crystal & case & functional & remark & E$_{rem}$, lowest value among the sites found, any ligands sourced from the surface [eV] \\
\hline
initially bare Ir(100), after adsorbing 3.4 N per nm² & removal of one surface atom as Ir(g), 1.18 nm² cell & rev-vdW-DF2//r2SCAN+rVV10 & not checked against measurements; a rebuilt layer, which a real surface needn't reach; an upper bound & 8.06 \\
β-Si$_3$N$_4$(10-10) (4.5 NH$_2$/nm², 4.5 NH/nm²) after uptake of 4.5 HF/nm² & removal of one surface atom as NH3(g), surface area of 1.32 nm² per cell & r2SCAN+rVV10 & not checked against measurements; an upper bound & 0.52 \\
initially clean Au(100) after adsorption of 0.7 F atoms per nm² & removal of one surface atom as AuF(g), surface area of 1.34 nm² per cell & RPBE//r2SCAN+rVV10 & not checked against measurements; an upper bound & 2.42 \\
initially clean bixbyite In$_2$O$_3$(111) with 6.8 adsorbed H atoms per nm² & removal of one surface atom as H2O(g), surface area of 1.78 nm² per cell & HSE06//r2SCAN+rVV10 & not checked against measurements; a rebuilt layer, which a real surface needn't reach; an upper bound; electrons probably enter the slab's conduction band, so it's sensitive to the cell and method & 0.67 \\
rearranged variant of OH/a-Al$_2$O$_3$ after 3.6 Cl-for-OH substitutions per nm² & removal of one surface atom as AlCl3(g), surface area of 1.11 nm² per cell & RPBE//r2SCAN+rVV10 & not checked against measurements; a rebuilt layer, which a real surface needn't reach; an upper bound; one patch of a glass that a learned potential made & 4.68 \\
H-adsorbed GaN(10-10) (θ = 6.1 H/nm², initially adsorbate-free surface) & removal of one surface atom as NH3(g), surface area of 0.99 nm² per cell & r2SCAN+rVV10 & not checked against measurements; an upper bound & 3.98 \\
4H-SiC(000-1) (top C atoms each bonded to one H) after replacing 6.1 H/nm² with I & removal of one surface atom as SiI4(g), surface area of 0.98 nm² per cell & HSE06//r2SCAN+rVV10 & not checked against measurements; an upper bound; on the hexagonally stacked one of this polytype's two terraces & 3.25 \\
Ge(111), with one Cl on each top Ge atom, after adsorbing 6.4 Cl per nm² & removal of one surface atom as GeCl4(g), 1.25 nm² cell & r2SCAN+rVV10 & not checked against measurements; a rebuilt layer, which a real surface needn't reach; an upper bound & 1.18 \\